DFT results

1. tetragonal Ge<sub>4</sub>AsP<sub>3</sub> (I4mm, No. 107): MACE-MPA-0 (machine-learned potential) (remark: without LO-TO splitting) highest-frequency Γ mode without LO–TO splitting 295 1/cm
2. Mo6RuAlC4 (P-6m2): PET-MAD-S 1.6 (machine-learned potential) C<sub>44</sub> 103.9 GPa, Poisson's ratio ν<sub>H</sub> in the Hill approximation 0.327, aggregate compressional wave velocity V<sub>P</sub> 6.673 km s⁻¹, speed of sound (shear waves, polycrystal) 3.384 km s⁻¹, Debye temperature Θ<sub>D</sub> from the average sound velocity 491.4 K
3. MgRh2B2 (I4/mmm): PBEsol heat of formation -0.47 eV atom⁻¹
4. Zr2TiHfN4 (P3m1): r2SCAN electron-phonon resistivity at 300 K 23.8 μΩ·cm
5. CoPt3 (Pm-3m): HSE12s (remark: without LO-TO splitting) highest-frequency Γ mode without LO–TO splitting 204 1/cm
6. monoclinic Sr<sub>2</sub>N<sub>2</sub>H (C2/c, No. 15): PBEsol N(E) within ~0.4 eV of E<sub>F</sub> 0.397 states/eV per atom
7. monoclinic Ni<sub>3</sub>CuPt<sub>2</sub> (C2/m, No. 12): SevenNet-0 (machine-learned potential) V/N 12.8 Å^3/atom
8. Ca5SSe4 (Immm): PET-OMat-S (machine-learned potential) minimum optical phonon frequency ω<sub>min</sub> at the Γ point (imaginary modes negative) 78.64 1/cm, direction-averaged lattice contribution to the thermal conductivity at 300 K 7.609 W/m-K, average lattice thermal conductivity of the isotopically pure crystal at 300 K 7.935 W/m-K
9. Heusler HfCo<sub>2</sub>Sn (Fm-3m, No. 225): PBEsol minimum optical phonon frequency ω<sub>min</sub> at the Γ point (imaginary modes negative) 169.5 1/cm
10. In2AlAs3 (P3m1): r2SCAN V/N 26.5 Å^3/atom
11. cubic Rb<sub>3</sub>RhH<sub>6</sub> (Fm-3m, No. 225), -2.4% [110] uniaxial strain: PBEsol+DMFT largest persistent d-electron local moment in the paramagnet 0.000 μB, maximum short-time (τ = 0) d-shell moment 1.054 μB
12. trigonal RbAgZrF<sub>6</sub> (P312, No. 149): r2SCAN minimum optical phonon frequency ω<sub>min</sub> at the Γ point (imaginary modes negative) 16.18 1/cm, mean high-frequency relative permittivity 2.037, polarization-averaged long-wavelength refractive index 1.427, optical birefringence (extraordinary minus ordinary) -0.065
13. tetragonal nickel monogermanide (P4/nmm, No. 129): LAK N(E) within ~0.2 eV of E<sub>F</sub> 0.312 states/eV per atom, Fermi velocity averaged over the Fermi surface 5.936 10⁵ m/s
14. AlInGa2As3Sb (Amm2): PBEsol incompressibility 60 GPa
15. TaO2 (P42/mnm), on the lattice of VO2: PET-OMat-S (machine-learned potential) (remark: doubtful: it relaxed to a cell whose proportions differ from the given one's by over 8%) minimum optical phonon frequency ω<sub>min</sub> at the Γ point (imaginary modes negative) -152.8 1/cm
16. rhombohedral VInO<sub>2</sub> (R-3m, No. 166): MACE-MPA-0 (machine-learned potential) V/N 13.7 Å^3/atom
17. trigonal Zr<sub>2</sub>S<sub>3</sub>Te (P3m1, No. 156), (0001) in-plane biaxial strain of +1%: TM calculated band gap 0.00 eV
18. Ag3TaSSe3 (R3m): PBEsol minimum optical phonon frequency ω<sub>min</sub> at the Γ point (imaginary modes negative) 43.28 1/cm, mean high-frequency relative permittivity 5.575, polarization-averaged long-wavelength refractive index 2.361, optical birefringence (extraordinary minus ordinary) 0.027
19. trigonal Be<sub>3</sub>Zn<sub>3</sub>SeTe<sub>5</sub> (P3m1, No. 156): HSE06 calculated band gap 1.94 eV
20. rhombohedral silver indium ditelluride (R3m, No. 160): r2SCAN density 5.787 g/cm3, average nearest-neighbor distance 2.774 Å, lattice parameter a 4.619 Å, unit-cell edge length c 22.27 Å, average Ag-site bond length (4 nearest neighbors) 2.776 Å [lab value: AgInTe2 (chalcopyrite, I-42d): density 6.12 g/cm³ (X-ray)]
21. orthorhombic LaLuCo<sub>2</sub>Si<sub>2</sub> (Imma, No. 74), +2.4% [100] uniaxial strain: HSE06 (remark: doubtful) calculated direct gap E<sub>g</sub>,dir 0.530 eV
22. tetragonal SrMg<sub>2</sub>Y (P4/mmm, No. 123): vdW-DF3-opt2 incompressibility 30 GPa
23. LiGaSSe (R3m): HISS calculated direct gap E<sub>g</sub>,dir 1.146 eV
24. monoclinic Nb<sub>2</sub>TaMo (C2/m, No. 12), using the Nb<sub>2</sub>WMo cell parameters: LDA (VWN) N(E) within ~0.2 eV of E<sub>F</sub> 1.130 states/eV per atom, Fermi velocity averaged over the Fermi surface 5.372 10⁵ m/s